AM05 run on Cu1 Ta2 W1 (space group No. 225) finished: volume = 15.8 Å³ per atom